Simulation summary

Crystal; Space group; System; Theory; Remark; Result
Si; No. 227; iron interstitial at the Lomer edge dislocation, Burgers vector 1/2⟨110⟩, line along ⟨110⟩, glide plane (001), core structure: 5/7 ring, one defect per 15.4 Å of line; dielectric-dependent r2SCAN hybrid on r2SCAN geometries; "the same calculation in r2SCAN missed its lab check; the crystal between the cell's cores is strongly sheared"; segregation energy to the dislocation for charge state +1, sign chosen so that positive means attraction 0.24 eV
Ru; P63/mmc; interstitial B at the basal ⟨a⟩ edge dislocation, Burgers vector 1/3⟨11-20⟩, line along ⟨1-100⟩, glide plane (0001), one defect per 9.3 Å of line; r2SCAN on PBEsol geometries; this method missed its lab check in other metals; defect–dislocation binding energy, positive for attraction 2.24 eV
InP; No. 216; substitutional B on the In site at the P core of the Lomer edge dislocation, Burgers vector 1/2⟨110⟩, line along ⟨110⟩, glide plane (001), core structure: 5/7 ring, one defect per 16.7 Å of line; r2SCAN; "this method missed its lab check in Si; the crystal between the cell's cores is strongly sheared"; "Eb to the dislocation (Eb > 0 attractive), EF − E_VBM = 0.37 eV 1.47 eV; Eb to the dislocation (Eb > 0 attractive), EF − E_VBM = 0.61 eV 1.47 eV"
GaAs; No. 216; S_As at the Ga core of the 90° Shockley partial dislocation, Burgers vector 1/6⟨112⟩, line along ⟨110⟩, glide plane (111), core structure: glide set, with the double-period reconstruction, one defect per 16.0 Å of line; r2SCAN; "this method missed its lab check in Si; includes the potential of a charged line, which depends on the cell"; "Eb to the dislocation (Eb > 0 attractive), EF − E_VBM = 0.21 eV 0.60 eV; Eb to the dislocation (Eb > 0 attractive), EF − E_VBM = 0.82 eV 0.60 eV"
SiC; No. 186; Si vacancy at the C core of the Frank partial of vacancy type, 4H polytype, Burgers vector 1/4[0001], line along ⟨11-20⟩, fault plane (0001), lowest core structure found, one defect per 12.3 Å of line; HSE06 on r2SCAN geometries; "the same calculation in r2SCAN missed its lab check in Si; a neighbour fills the vacancy at the core or in the bulk"; "Eb to the dislocation (Eb > 0 attractive), EF − E_VBM = 0.74 eV 2.80 eV; Eb to the dislocation (Eb > 0 attractive), EF − E_VBM = 2.27 eV 3.96 eV"
Mo; No. 229; interstitial boron at an edge dislocation with Burgers vector along ⟨100⟩, Burgers vector ⟨100⟩, line along ⟨011⟩, glide plane (011), one defect per 8.9 Å of line; r2SCAN on PBEsol geometries; this method missed its lab check in other metals; defect–dislocation binding energy, positive for attraction 3.43 eV
Ir; No. 225; Pt_Ir at the 1/2⟨110⟩ edge dislocation, Burgers vector 1/2⟨110⟩, line along ⟨112⟩, glide plane (111), one defect per 9.4 Å of line; r2SCAN on PBEsol geometries; this method missed its lab check in other metals; defect–dislocation binding energy, positive for attraction 0.39 eV
GaN; No. 186; Al_Ga at a c-type screw threading dislocation, Burgers vector [0001], line along [0001], lowest core structure found, one defect per 10.4 Å of line; r2SCAN; this method missed its lab check in Si; "Eb to the dislocation (Eb > 0 attractive), EF − E_VBM = 1.02 eV 0.08 eV; Eb to the dislocation (Eb > 0 attractive), EF − E_VBM = 2.25 eV 0.08 eV"
Al; No. 225; oxygen interstitial at an edge dislocation with Burgers vector b = 1/2⟨110⟩, Burgers vector 1/2⟨110⟩, line along ⟨112⟩, glide plane (111), one defect per 9.8 Å of line; r2SCAN on PBEsol geometries; this method missed its lab check; defect–dislocation binding energy, positive for attraction 0.25 eV
Ni; No. 225; Ag_Ni at the 1/2⟨110⟩ edge dislocation, Burgers vector 1/2⟨110⟩, line along ⟨112⟩, glide plane (111), one defect per 8.7 Å of line; RPBE; the same calculation in r2SCAN missed its lab check; defect–dislocation binding energy, positive for attraction 0.48 eV
Ge; No. 227; Ge on an interstitial site at the Shockley partial with a 30° angle between Burgers vector and dislocation line, Burgers vector 1/6⟨112⟩, line along ⟨110⟩, glide plane (111), core structure: glide set, with its core atoms paired along the line, one defect per 16.1 Å of line; r2SCAN; this method missed its lab check in Si; "Eb to the dislocation (Eb > 0 attractive), EF − E_VBM = 0.09 eV 1.54 eV; Eb to the dislocation (Eb > 0 attractive), EF − E_VBM = 0.23 eV 1.69 eV"
Ta; No. 229; Mg_Ta at the 1/2⟨111⟩ screw dislocation, Burgers vector 1/2⟨111⟩, line along ⟨111⟩, one defect per 8.5 Å of line; PBEsol; the same calculation in r2SCAN missed its lab check; defect–dislocation binding energy, positive for attraction 0.12 eV
GaP; No. 216; interstitial nickel at the 30° Shockley partial with an phosphorus core, Burgers vector 1/6⟨112⟩, line along ⟨110⟩, glide plane (111), core structure: glide set, with its core atoms paired along the line, one defect per 15.4 Å of line; dielectric-dependent r2SCAN hybrid on r2SCAN geometries; "the same calculation in r2SCAN missed its lab check in Si; includes the potential of a charged line, which depends on the cell"; segregation energy from the bulk (charge state 0) to the dislocation core (charge state -1), Fermi level at mid-gap, sign chosen so that positive means attraction 1.02 eV
W; No. 229; Ru_W at the 1/2⟨111⟩ edge dislocation, Burgers vector 1/2⟨111⟩, line along ⟨112⟩, glide plane (110), one defect per 7.7 Å of line; r2SCAN on PBEsol geometries; this method missed its lab check; defect–dislocation binding energy, positive for attraction 1.35 eV
Co; No. 194; Ru_Co at an edge ⟨a⟩ dislocation with a prismatic glide plane, Burgers vector 1/3⟨11-20⟩, line along [0001], glide plane (1-100), one defect per 8.2 Å of line; r2SCAN on RPBE geometries; "this method missed its lab check in other metals; this method wrongly puts fcc cobalt below hcp"; defect–dislocation binding energy, positive for attraction 0.59 eV
Rh; No. 225; Ni_Rh at the 1/2⟨110⟩ edge dislocation, Burgers vector 1/2⟨110⟩, line along ⟨112⟩, glide plane (111), one defect per 9.3 Å of line; r2SCAN on PBEsol geometries; "this method missed its lab check in other metals; relaxed with another moment than this method's"; defect–dislocation binding energy, positive for attraction 0.34 eV
AlN; No. 186; In_Al at a c-type screw threading dislocation, Burgers vector [0001], line along [0001], lowest core structure found, one defect per 10.0 Å of line; dielectric-dependent r2SCAN hybrid on r2SCAN geometries; the same calculation in r2SCAN missed its lab check in Si; segregation energy to the dislocation for charge state 0, sign chosen so that positive means attraction 2.12 eV